First-principles data

At the GGA-PBEsol level, Co₂Cu (P-3m1) ((0001)-plane biaxial strain: -1%) shows a cell length a of 2.441 Å, a lattice parameter c of 6.136 Å, a density of 9.515 g cm⁻³, an average distance from each atom to its closest neighbor of 2.403 Å, a smallest first-neighbour distance of copper of 2.441 Å and a distance from Cu to its farthest first-shell neighbor of 2.534 Å. According to GGA-PBEsol, ZnSnPSb (I2₁2₁2₁) has an average volume per atom of 26.3 Å³/atom. According to GGA-PBE, rock-salt RbH (Fm-3m) has a directional harmonic mean hole mass ⟨1/mh*⟩⁻¹ of 0.962 m_0. At the PET-OMat-S (machine-learned potential) level, Zr₃Si₃N₈ (R3) shows a Voigt–Reuss–Hill shear modulus of 73.87 GPa, a Young's modulus (Voigt–Reuss–Hill average) of 190.1 GPa, a single-crystal elastic constant C11 of 214.4 GPa, a single-crystal elastic constant C12 of 87.46 GPa, a single-crystal elastic constant C13 of 105.9 GPa and a single-crystal elastic constant C33 of 353.6 GPa.